| Formula | System | Method | Remark | Result |
|---|---|---|---|---|
| CH3CH2I/Ru(0001) adsorption system | - | detailed balance with unit sticking on rev-vdW-DF2 | this method missed its lab check on binding energies | log10(kd/s⁻¹) for desorption at 200 °C 1.5; log10(kd/s⁻¹) for desorption at 300 °C 4.0; log10(kd/s⁻¹) for desorption at 400 °C 5.7 |
| In2O3 (amorphous) | In atom (with a share of the trapped electrons; neighbours O at 2.08, 2.09, 2.27 and 2.31 Å; nearest metal In at 2.83 Å; 2.79 Å from the defect) at interstitial H (charge -1; as a hydroxyl; nearest metals In at 2.6 Å, In at 2.7 Å, In at 2.8 Å, In at 2.8 Å and In at 3.1 Å) | HSE06 ΔSCF on r2SCAN geometries | not checked against measurements; a learned potential made the glass; it may ionize in a larger cell; metals trap two of the electrons, and in HSE06 such forms are almost never as stable as charge +1; includes a lasting rearrangement of the glass; without the cell's charged background, about 0.2 eV higher per unit of positive charge | In 3d binding energy relative to the average for indium in the defect-free film -0.31 eV |
| hydroxylated monoclinic HfO2(-111) surface (2.3 terminal OH/nm², 2.3 bridging OH/nm²) | surface Hf atom (bonded to 6 O, and to O of the adsorbate; 1.6 Å below the adsorbate-free surface's top heavy atom; one of 2 alike) beside the adsorbed product of the step O-H* + Si(OEt)4 → O-Si(OEt)3* + EtOH, areal coverage of 0.76 per square nanometer | PBEsol ΔSCF on r2SCAN+rVV10 geometries | its lab check passed, but had no case like this; the product may have lower forms; less sure for a transition metal in a compound | XPS chemical shift of Hf 4f7/2 from the substrate component 0.17 eV |
| amorphous In-Ga-Zn oxide (In:Ga:Zn = 2:1:1) | In atom (bonded to 5 O at 2.05 to 2.21 Å), defect-free, quenched sample 3 | r2SCAN meta-GGA | such values missed their lab check, which had only other elements; a learned potential made the glass | nuclear quadrupole interaction constant C_Q(¹¹⁵In) 292 MHz; electric field gradient asymmetry parameter 0.76 |